Task: estimate the GFN1-xTB (tight binding) result for PbHfSi$_4$N$_8$ (R3m).
Answer: average volume per atom 11 A^3/atom

Task: estimate the r2SCAN meta-GGA result for an In dopant on a Hg site (In$_\text{Hg}$) (next to 1 Se and 5 Te) in HgSnSeTe (Pm) (under -1.6% of biaxial strain in the (100) plane ({100} on the underlying tetragonal axes), 1 in 8) (remark: doubtful: it includes the strain energy of another functional's geometry).
Answer: substitution energy E$_{sub}$ -0.8 eV

Task: estimate the PBE+D3(BJ) result for a neutral Li monovacancy (V$_\text{Li}$) in LiNaO (P6$_3$/mmc) (24-atom cell) (remark: doubtful: the moment doesn't fit the electron count, so bands are partly filled on this k-mesh).
Answer: computed largest E$_g$ near the Fermi energy 2.753 eV and computed E$_{LUMO}$ − E$_{HOMO}$ 0.000 eV

Task: estimate the optB88-vdW result for the rock-salt thallium monobromide (001) surface (Fm$\bar{3}$m) (6.8 Å film).
Answer: ionization energy 5.6 eV

Task: estimate the PET-OMat-S (machine-learned potential) result for InYP$_2$ (R$\bar{3}$m).
Answer: minimum optical phonon frequency ω$_{min}$ at the Γ point (imaginary modes negative) 84.98 cm-1

Task: estimate the DFT (PBEsol) result for a (11-20) film of Si3C (about 8 Å thick).
Answer: work function 4.7 eV

Task: estimate the revPBE+D3(BJ) result for ordered Ga$_{0.5}$Al$_{0.5}$P (P3m1) (remark: doubtful: it includes the strain energy of another functional's geometry).
Answer: ΔE$_f$ -0.4 eV atom⁻¹

Q: What does r2SCAN meta-GGA give for a neutral Ir monovacancy (V$_\text{Ir}$) in Ir$_2$RuSi$_6$ (P$\bar{3}$m1) (36-atom cell)?
A: The average outward displacement of the defect's nearest neighbors is -0.192 angstrom and the maximum host-atom displacement is 0.843 angstrom.

Q: What does DFT-LDA give for a neutral Y-on-Ag antisite in Cs2AgYF6 (Fm-3m) (40-atom cell)?
A: The average outward displacement of the defect's nearest neighbors is -0.145 angstrom and the maximum host-atom displacement is 0.173 angstrom.

Task: estimate the r2SCAN meta-GGA result for a C dopant on a N site (C$_\text{N}$) (site 3 of 4) in GeSi$_2$N$_4$ (R3m) (1 in 16).
Answer: net magnetic moment of the simulation cell (spin only) 0.999 μ_B and largest single-site spin moment (m$_{max}$) 0.340 μ_B

Task: estimate the HSE06@PBE result for GeSi$_{11}$ (P1).
Answer: computed band gap 1.1 eV

Task: estimate the DFT (PBE) result for the (100) surface of Ga3PAs2 (Imm2) (5.9 Å film).
Answer: ionization energy 5.1 eV